{"formula": "Mg3Zr", "sg": "P4/mmm", "case": "neutral H interstitial (H_{i}), 32-atom supercell", "xc": "optB86b-vdW", "density of states N(E) averaged over approximately E_F ± 0.4 eV [states/eV per atom]": 0.561}
{"formula": "Ta7Mo", "sg": "Pmmm", "case": "Nb at the Ta position (NbTa) (site 4 of 5), substitution level 1/28", "xc": "r²SCAN", "density of states N(E) averaged over approximately E_F ± 0.4 eV [states/eV per atom]": 1.110}
{"formula": "TaCu3Zn2", "sg": "P4/mmm", "case": "neutral Ta monovacancy (VTa), 24-atom supercell", "xc": "vdW-DF-cx", "density of states N(E) averaged over approximately E_F ± 0.4 eV [states/eV per atom]": 0.459}
{"formula": "Y5Ge3", "sg": "P63/mcm", "xc": "MS-PBEl", "density of states N(E) averaged over approximately E_F ± 0.4 eV [states/eV per atom]": 0.558}
{"formula": "Hf2FeSi2", "sg": "C2/m", "case": "neutral He interstitial (He_{i}), 30-atom supercell", "xc": "GGA-PBEsol", "density of states N(E) averaged over approximately E_F ± 0.4 eV [states/eV per atom]": 0.552}
{"formula": "PtPd2Ni5", "sg": "Pmm2", "xc": "GGA-PBEsol", "density of states N(E) averaged over approximately E_F ± 0.4 eV [states/eV per atom]": 1.487, "spin polarisation in the vicinity of the Fermi level [%]": -53.03, "maximum spin magnetic moment on a single atom [μB]": 0.769}
{"formula": "CuAl7", "sg": "Fm-3m", "case": "Ag at the Cu position (AgCu), doped with 12.5% silver", "xc": "GGA-PBEsol", "remark": "doubtful: the k-mesh, or the interpolation on it, may be too coarse", "density of states N(E) averaged over approximately E_F ± 0.4 eV [states/eV per atom]": 0.376}
{"formula": "Ti2VSi2", "sg": "P4/mbm", "xc": "r²SCAN", "density of states N(E) averaged over approximately E_F ± 0.4 eV [states/eV per atom]": 0.567}
{"formula": "Ti5Mo3Al4N4", "sg": "P3m1", "case": "Ga at the Al position (GaAl) (site 3 of 4), doped with 25% gallium", "xc": "r²SCAN", "density of states N(E) averaged over approximately E_F ± 0.4 eV [states/eV per atom]": 0.521}
{"formula": "Ta3W2Fe", "sg": "P4/mmm", "case": "neutral W vacancy, 24-atom cell", "xc": "r2SCAN+rVV10", "density of states N(E) averaged over approximately E_F ± 0.4 eV [states/eV per atom]": 0.742, "spin polarisation in the vicinity of the Fermi level [%]": 10.54, "total spin magnetic moment of the cell [μB]": 3.366, "maximum spin magnetic moment on a single atom [μB]": 1.809}
{"formula": "La2Ir3Ga", "sg": "R-3m", "xc": "HSEsol", "density of states N(E) averaged over approximately E_F ± 0.4 eV [states/eV per atom]": 0.390}
{"formula": "Ag4Au4Sn", "sg": "Imm2", "xc": "MS-B86bl", "density of states N(E) averaged over approximately E_F ± 0.4 eV [states/eV per atom]": 0.286, "mixing energy relative to Au8Sn and Ag8Sn in the I4/mmm structure [meV per atom]": -48.71}
{"formula": "Hf3Nb3TiC7", "sg": "Cm", "case": "neutral Nb antisite on the Hf site (NbHf) (site 3 of 3), 42-atom supercell", "xc": "GGA-PBEsol", "density of states N(E) averaged over approximately E_F ± 0.4 eV [states/eV per atom]": 0.276}
{"formula": "PtPd3", "sg": "P-6m2", "xc": "GGA-PBEsol", "density of states N(E) averaged over approximately E_F ± 0.4 eV [states/eV per atom]": 1.700}
{"formula": "Ca2Pd3AgAs4", "sg": "P-4m2", "case": "neutral As-on-Ca antisite, 40-atom cell", "xc": "r2SCAN+D3(BJ)-ATM+SOC", "density of states N(E) averaged over approximately E_F ± 0.4 eV [states/eV per atom]": 0.339}
{"formula": "Pt24HfIn15", "sg": "P-6m2", "xc": "HSE06", "density of states N(E) averaged over approximately E_F ± 0.4 eV [states/eV per atom]": 0.188}
{"formula": "K2NbRuO6", "sg": "Fm-3m", "xc": "SG4", "density of states N(E) averaged over approximately E_F ± 0.4 eV [states/eV per atom]": 0.490}
{"formula": "Sc3Ir3Ge2Si", "sg": "P31m", "case": "Cu at the Ir position (CuIr), substitution level 1/9", "xc": "GGA-PBEsol", "density of states N(E) averaged over approximately E_F ± 0.4 eV [states/eV per atom]": 0.386}
{"formula": "YTaCo4B4", "sg": "P4/mmm", "case": "neutral Y antisite on the Co site (YCo), 40-atom supercell", "xc": "r²SCAN", "density of states N(E) averaged over approximately E_F ± 0.4 eV [states/eV per atom]": 0.525}
{"formula": "Y2CuZnAs2O2", "sg": "P-4m2", "case": "Al at the Zn position (AlZn), substitution level 1/4", "xc": "vdW-DF2", "density of states N(E) averaged over approximately E_F ± 0.4 eV [states/eV per atom]": 0.191}
{"formula": "La2Pt3Ga4Al", "sg": "P-4m2", "case": "Ba at the La position (BaLa), substitution level 1/8", "xc": "GGA-PBEsol", "density of states N(E) averaged over approximately E_F ± 0.4 eV [states/eV per atom]": 0.567}
{"formula": "Cr3WMo2C6", "sg": "P3m1", "xc": "r²SCAN", "density of states N(E) averaged over approximately E_F ± 0.4 eV [states/eV per atom]": 0.286}
{"formula": "FeMnPtPd2Ni3", "sg": "Pm", "xc": "HSE06", "remark": "doubtful: the cell isn't fully relaxed", "density of states N(E) averaged over approximately E_F ± 0.4 eV [states/eV per atom]": 0.381, "spin polarisation in the vicinity of the Fermi level [%]": -35.69, "maximum spin magnetic moment on a single atom [μB]": 4.263}
{"formula": "Mg7Sc", "sg": "I4/mmm", "case": "neutral Sc monovacancy (VSc), 72-atom supercell", "xc": "r2SCAN+rVV10", "density of states N(E) averaged over approximately E_F ± 0.4 eV [states/eV per atom]": 0.515}